(10-10) surface of β-Si3N4 terminated by NH2 (4.5 nm⁻²) and NH (4.5 nm⁻²), etch step (*N)2SiF2 + HF(g) → (*N)SiF3 + *NH (HF breaking the Si-N back bond; once the site has reacted with 1 HF), 1.32 nm² cell by r²SCAN+rVV10 (remark: not checked against measurements) → adsorption energy before reaction (negative if bound) -0.93 eV, reaction energy (from the separated reactants to the product) -1.12 eV
bare Ge(111), with adatoms and rest atoms (2×2), etch step SF4(g) → F (on 1 Ge) + SF3 (on 1 Ge) (SF4 breaking its S-F bond), 1.66 nm² cell by r²SCAN+rVV10 (remark: not checked against measurements) → adsorption energy before reaction (negative if bound) -0.47 eV, reaction energy (from the separated reactants to the product) -2.27 eV
unpassivated GaN(10-10) surface, reaction WF6 → WF5* + F* (dissociative adsorption), 0.99 nm² cell by r²SCAN+rVV10 (remark: not checked against measurements) → adsorption energy before reaction (negative if bound) -2.60 eV, reaction energy (from the separated reactants to the product) -2.49 eV
H-terminated Si(100)-(2×1) (one H per dimer atom), etch step H2O2(g) → H2O (near the surface, with no covalent bond to it) + O (on the site's neighbour Si and a further Si), with the surface's Si-Si and As-Si parted (the first reaction of H2O2 near the Si-Si back bond of (*Si)2(*SiH)SiH; doped with As; As in place of a subsurface Si, two bonds from the site), 1.18 nm² cell by r²SCAN+rVV10 (remark: not checked against measurements; a state is metallic, and so sensitive to the k-mesh) → adsorption energy before reaction (negative if bound) -0.34 eV
α-cristobalite SiO2(101) with 4.9 single Si-OH groups per nm², reaction O-Mn(EtCp)* + N2H4 → O-Mn(NHNH2)* + EtCpH (co-reactant's ligand exchange; following O-H* + Mn(EtCp)2 → O-Mn(EtCp)* + EtCpH; the grafted Mn is bonded to one O and one OH of the surface), 1.63 nm² cell by ωB97M-V//r²SCAN+rVV10 (remark: not checked against measurements) → adsorption energy before reaction (negative if bound) -0.92 eV, reaction energy (from the separated reactants to the separated products) 0.96 eV, reaction energy (from the separated reactants to the adsorbed products, before desorption) -0.02 eV, desorption energy of the gaseous product 0.98 eV
Cl-terminated Si0.5Ge0.5(100)-(2×1) surface with one Cl per dimer atom, etch step (*Si)2SiCl2 + Cl(g) → (*Si)SiCl3 + *Si• (Cl• breaking the Si-Si back bond; once the site has reacted with 1 Cl2), at a site where one Si atom starts bonded to Cl at 2.04, Cl at 2.06, Si at 2.33, Si at 2.34 Å, 1.22 nm² cell by rev-vdW-DF2//r²SCAN+rVV10 (remark: not checked against measurements; includes the strain of a crowded layer; one random arrangement of the alloy; without the halogen atom's spin-orbit coupling) → adsorption energy before reaction (negative if bound) -0.52 eV
bare amorphous Al2O3, etch step ClF3(g) → ClF2 (on 1 Al and 1 O) + F (on 1 Al) (ClF3 breaking its Cl-F bond), 1.11 nm² cell by r²SCAN+rVV10 (remark: not checked against measurements; one patch of a glass that a learned potential made) → adsorption energy before reaction (negative if bound) -1.17 eV
OH-covered wurtzite ZnO(0001) with 5.6 bridging OH groups per nm², reaction O-InEt2* + H2O → O-InEt(OH)* + C2H6 (co-reactant's ligand exchange; following O-H* + InEt3 → O-InEt2* + C2H6; the grafted In is bonded to one O and one OH of the surface), 1.08 nm² cell by ωB97M-V//r²SCAN+rVV10 (remark: not checked against measurements; the polar slab has an unscreened field) → adsorption energy before reaction (negative if bound) -1.31 eV, reaction energy (from the separated reactants to the separated products) -0.92 eV, reaction energy (from the separated reactants to the separated products, at the best site found) -1.06 eV, reaction energy (from the separated reactants to the adsorbed products, before desorption) -1.32 eV, desorption energy of the gaseous product 0.39 eV
hydroxylated m-HfO2(-111) with 2.3 terminal and 2.3 bridging OH per nm², reaction O-AlEt2* + H2O → O-AlEt(OH)* + C2H6 (co-reactant's ligand exchange; following O-H* + AlEt3 → O-AlEt2* + C2H6; the grafted Al is bonded to one O and one OH of the surface), 1.31 nm² cell by rev-vdW-DF2//r²SCAN+rVV10 (remark: not checked against measurements) → adsorption energy before reaction (negative if bound) -1.29 eV, reaction energy (from the separated reactants to the separated products) -2.14 eV, reaction energy (from the separated reactants to the separated products, at the best site found) -2.19 eV, reaction energy (from the separated reactants to the adsorbed products, before desorption) -2.45 eV, desorption energy of the gaseous product 0.31 eV
clean GaAs(110), strained by +1.5% in its plane, reaction PH3(g) → PH2* + H* (dissociative adsorption; PH2 goes to the Ga atom and H to the As atom) at two bonded surface atoms (bare Ga and bare As), 1.39 nm² cell by rev-vdW-DF2//r²SCAN+rVV10 (remark: not checked against measurements) → adsorption energy before reaction (negative if bound) -0.66 eV, reaction energy (from the separated reactants to the product) -0.44 eV
bare germanium (001) wafer surface, 2×1 reconstructed, reaction NH3(g) → NH2* + H* (dissociative adsorption; NH2 goes to the Ge atom and H to the Sn atom) at neighbouring atoms of two dimers in one row (bare Ge and bare Sn), 2.56 nm² cell by RPBE//r²SCAN+rVV10 (remark: not checked against measurements) → adsorption energy before reaction (negative if bound) -0.63 eV, reaction energy (from the separated reactants to the product) 0.25 eV
H-saturated 4H-SiC(0001) surface, one H per top Si, reaction Si-H* + InMe3 → Si-InMe2* + CH4 (ligand exchange on a hydrogen-ended surface), 0.98 nm² cell by HSE06-D3(BJ)//r²SCAN+rVV10 with a ωB97M-V cluster correction (remark: not checked against measurements; on the hexagonally stacked one of this polytype's two terraces) → adsorption energy before reaction (negative if bound) -0.56 eV, reaction energy (from the separated reactants to the separated products) -1.01 eV, reaction energy (from the separated reactants to the adsorbed products, before desorption) -1.18 eV, desorption energy of the gaseous product 0.17 eV